DFT results

Formula & Symmetry & System & Method & Remark & Result \\
\hline
amorphous HfO2 with 6.7 OH per nm² & - & reaction C2H5O* + H2O → EtOH + OH* at a full inhibitor layer of ethanol (bound by EtOH + OH* → C2H5O* + H2O; 5.9 per nm²), 1.19 nm² cell & HSE06-D3(BJ)//r2SCAN+rVV10 & r2SCAN+rVV10 missed its lab check on layers' densities and losses; one patch of a glass that a learned potential made; the reference surface relaxed to a lower form & activation barrier relative to the adsorbed state 0.75 eV; ETS − E(separated reactants) -0.23 eV; ΔE, separated reactants → adsorbed products -0.38 eV; E(separated products) − E(separated reactants) 0.21 eV; ΔE_des (gaseous product) 0.58 eV \\
amorphous SiBCN with 8% H (modelled as Si28B24N54C8H10) & - & one HF molecule, at one cell's lowest site, centred 2.08 Å from the nearest atom of the undisturbed glass, closest contact H to N 1.63 Å & rev-vdW-DF2 on r2SCAN+rVV10 geometries & not checked against measurements; the glass is a bond-switching model; for the intact gas, which may also react with the glass & dissolution energy (referenced to the free gas, negative if favorable) -0.66 eV \\
gas-phase ion-pair formation e⁻ + GaMe2(dmp) → GaMe2⁻ + dmp⁺ (rearranged) + e⁻ & - & dmp: 3-dimethylaminopropyl & r2SCAN-D4//ωB97X-D3(BJ) & not checked against measurements & thermochemical threshold Eth(0 K) 7.82 eV \\
dissociative electron capture by gaseous GeCl4 to give GeCl3⁻ and atomic chlorine & - & - & B2GP-PLYP-D3(BJ)//ωB97X-D3(BJ) & not checked against measurements & thermochemical threshold Eth(0 K) -0.05 eV \\
a-MgSiO3 & - & reaction Si-O + H2O → Si-OH + H-O of one molecule with one Si-O bond, at one 1.71 Å bond picked for a low product, with the attacked Si bonded to 4 O, and the leaving O to 2 Si and 1 Mg at angles of 112° and 112° to the bond & r2SCAN+rVV10 & a learned potential made the glass; other bonds change too; counted from a lower form of the glass & ZPE(pre-reaction complex) − ZPE(free molecule) − ZPE(empty glass) 0.15 eV; ZPE correction to the TS energy (relative to the gas-phase molecule and the empty glass) 0.05 eV; zero-point energy correction to the reaction energy (relative to the free gas and the empty glass) 0.11 eV \\
wurtzite-type AlN with lanthanum substituted on 16.7% of the cation sites & - & (0001) film at -2% biaxial strain, one quasi-random Al40La8N48 cell, single domain & PBEsol & not checked against measurements & elastic constant C11 283 GPa; elastic constant C12 150 GPa; elastic constant C13 110 GPa; elastic constant C33 314 GPa; elastic constant C44 66 GPa \\
SiH2Cl2/AlN(10-10) adsorption system with a bare substrate & - & coverage 1.08 per nm², reacted: split into SiH2Cl (on Al and N) and Cl (on Al), 1 Si-Cl bond opened & r2SCAN+rVV10 & not checked against measurements; other products may be lower & ΔE_ads, reactive, from the gas phase (exothermic < 0) -3.96 eV \\
Se(OH)2 + O⁻ channel of DEA to gaseous SeO(OH)2 & - & - & CCSD(T)//ωB97X-D3(BJ) & not checked against measurements & thermochemical threshold Eth(0 K) 2.74 eV \\
amorphous In-Ga-Zn oxide (In:Ga:Zn = 2:2:1) & - & In atom (bonded to 5 O at 2.08 to 2.28 Å), defect-free, quenched sample 1 & r2SCAN with semicore states & such values missed their lab check, which had only other elements; a learned potential made the glass & ¹¹⁵In C_Q -277 MHz \\
CH3C(CH)(CH3)NH2* → CH3C(C)(CH3)NH2* + H* on Mo(110) & - & - & optB88-vdW//rev-vdW-DF2 & the same calculation in rev-vdW-DF2 missed its lab check & activation barrier relative to the adsorbed reactant 0.46 eV \\
NbSi2 (niobium disilicide) & P6_222 & off-center Si_Nb & RPBE + dilute-defect thermodynamics & not checked against measurements & effective E_f of the defect in stoichiometric material at low T 3.07 eV \\
host Al-O bond close to the interface of an amorphous Al2O3 film on amorphous InGaZnO4 & - & 0.3 Å into the amorphous InGaZnO4 from interface 1, total charge 0, reaction: among the atoms of Al-O + H2, a step that breaks In-O, Zn-O, Zn-O and H-H and forms Zn-O, Zn-H, Zn-O and O-H & RPBE & one path at one site in one model; not checked against measurements & energy difference between final and initial states, E_f − Ei 0.82 eV \\
SiO2 on the polar faces of 4H-SiC & - & C atom (bonded to 1 H at 1.08 Å and 3 Si at 1.86 to 1.87 Å; bonded to the added H; 3.9 Å into the 4H-SiC from the interface at the Si face (0001) of 4H-SiC) at a Si vacancy with added 4 H (charge 0; 3.2 Å into the 4H-SiC from the interface at the Si face (0001) of 4H-SiC) in a stack & HSE06 ΔSCF & atoms' shifts narrowly missed their lab check; one small model of the interface & C 1s binding energy shift with respect to the average in the interior of defect-free 4H-SiC -0.01 eV \\
Al3Ti (titanium trialuminide) & I4/mmm & freestanding 0.69 nm thick membrane with (112) surface orientation, made, D022 structure, 3 atomic layers, 300 K, current along [1-10] & RPBE on rescaled r2SCAN geometries & not checked against measurements; functionals differ widely on its moments & ballistic conductance normalised to width 4.05 G₀/nm; ballistic electrical conductance divided by cross-section area 0.451 ×10¹⁵ S/m²; area-normalized ballistic conductance relative to bulk 0.943; σ/σ_bulk (same constant τ) 0.505; percentage of ballistic conductance carried by majority-spin electrons 38 % \\
H-free amorphous silicon oxycarbide with 9 at.% C (Si42C10O64 model) & - & reaction Si-O + HF → Si-F + H-O of one molecule with one Si-O bond, at the bond with the lowest transition state found & rev-vdW-DF2 on r2SCAN+rVV10 geometries & barely checked against measurements; the glass is a bond-switching model; probably about 0.2 eV too low, to judge by coupled cluster on molecules & transition-state energy above the molecule's lowest state beside the bond 0.41 eV \\
bare Co(0001) substrate & - & ordered monolayer of the alcohol C4H10O (R-OH → RO* + ½ H2, R = butyl), 3.81 molecules per nm², 1 per cell & optB88-vdW on rev-vdW-DF2 geometries & not checked against measurements; noisy by about 0.05 eV & substrate workfunction (WF) before SAM deposition 5.23 eV \\